DFT results

1. orthorhombic As3CsK (space group Fmmm): MS-PBEl hole mass (harmonic mean over directions) 0.542 m_e
2. monoclinic IrRhSi2 (space group P2_1/m), -1% equibiaxial strain in (010): DFT-r2SCAN lattice constant a 5.503 Å, lattice constant b 3.207 Å, lattice constant c 6.278 Å, density 10.53 g/cm³, mean distance to the nearest neighbour 2.405 Å, shortest distance from Ir to its first shell of neighbours 2.412 Å
3. trigonal MoNbS8W2 (space group P3m1), [1-100] axis strained uniaxially by +2.4%: GFN1-xTB (tight binding) (remark: doubtful: it relaxed to a cell whose proportions differ from the given one's by over 8%) density of states within about 0.4 eV of the Fermi level 0.264 states/eV per atom, energy relative to the unstrained cell 4.576 meV/atom, uniaxial stress, positive in tension 3.475 GPa
4. monoclinic I5RbZn2 (space group C2): DFT (LDA) mean electron effective mass 0.33 electron masses
5. LiAlSe2 (space group I-42d): DFT-HSE06 volume 23.1 Å³ per atom
6. tetragonal Ag8Au (space group I4/mmm): DFT-r2SCAN lattice constant a 8.734 Å, lattice constant c 4.091 Å, density 11.28 g/cm³, mean distance to the nearest neighbour 2.900 Å, shortest distance from Ag to its first shell of neighbours 2.899 Å, longest distance from Ag to its first shell of neighbours 2.914 Å
7. monoclinic O6RuSnSr2 (space group C2/m): DFT-r2SCAN net magnetic moment 0.20 μB per atom
8. hexagonal AlO3V (space group P6_3/mmc), spin spiral, turn angle 90°: DFT (LDA) net magnetic moment 0.00 μB per atom
9. rhombohedral Br6KLaLi2 (space group R3): DFT-HSE06 formation energy -1.97 eV per atom
10. orthorhombic ordered Ta0.5Nb0.5N (space group Imm2): PET-MAD-S 1.6 (machine-learned potential) shear modulus (Hill average) 215.4 GPa, Young's modulus (Hill average) 512.0 GPa, Poisson's ratio (Hill average) 0.189, longitudinal speed of sound in a polycrystal 6.960 km/s, transverse speed of sound in a polycrystal 4.311 km/s, elastic Debye temperature 640.0 K
11. cubic AlCoHgRh (space group F-43m): DFT-PBEsol volume 14.2 Å³ per atom
12. tetragonal ordered GaP0.875Sb0.125 (space group I-42m): DFT-PBEsol hole mass (harmonic mean over directions) 0.194 m_e